orthorhombic SrCaSi(001)/orthorhombic SrCO<sub>3</sub>(100) heterojunction by r2SCAN+rVV10 with HSE06 band edges => valence offset (film less substrate) 4.50 eV, conduction offset (film less substrate) -1.06 eV
tetragonal BiOBr(001) with an orthorhombic ZrGe<sub>2</sub>(010) overlayer by r2SCAN+rVV10 (remark: this method failed a lab check: work of separation) => work of separation 0.97 J/m²
Ga substituting for Si at the TiN(001)/Si(001) interface, areal density 1.35 × 10¹⁴ cm⁻² by DFT-r2SCAN (remark: an idealized interface; this method failed its lab check) => energy relative to the main interface site (in place of Si, in the interior of Si) 1.21 eV, energy relative to the main interface site (in place of Si, in the seventh atomic layer of Si) 1.16 eV, energy relative to the main interface site (in place of Si, in the third atomic layer of Si) 0.69 eV, energy relative to the main interface site (in place of Si, in the second atomic layer of Si) 0.44 eV, energy relative to the main interface site (in place of Si, in the first atomic layer of Si) 0.00 eV
rhombohedral LaCuO<sub>2</sub>(01-12) with a tetragonal CdZnTe<sub>2</sub>(001) [zincblende (100)] overlayer by r2SCAN+rVV10 => work of separation 0.73 J/m², shortest distance across 1.96 Å, interface dipole 1.40 eV
cubic CdTe(100)/zinc-blende AgI(100) heterojunction, lattice match 2 by r2SCAN+rVV10 with HSE06 band edges (remark: not checked against measurements) => valence offset (film less substrate) -0.06 eV, conduction offset (film less substrate) -1.05 eV
γ-LiAlO2-structured LiAlO<sub>2</sub>(100) covered by Ag(001) by r2SCAN+rVV10 (remark: this method failed a lab check: a work of adhesion's change between two substrates) => work of separation 0.51 J/m², work of adhesion (at most twice the metal's surface energy) 0.51 J/m², contact angle 127 degrees
Mg3La on AlGaN2(0001) by r2SCAN with HSE06 band edges (remark: this method failed its lab check) => electron barrier 0.92 eV, hole barrier 3.26 eV
MgSe/MgS0.5625Te0.4375 on InP(001) by HSE06 + spin-orbit coupling => electron barrier from the first layer into the second 0.235 eV, hole barrier from the first layer into the second -1.003 eV, calculated first layer's gap 3.524 eV, calculated second layer's gap 2.755 eV